Task: estimate the G0W0 with spin-orbit coupling result for AuO₂Sc (R3̄m).
Answer: calculated band gap 3.15 eV

Task: estimate the HSE06 result for I₄Mg₂SeSn (Cmcm).
Answer: calculated least direct gap 2.51 eV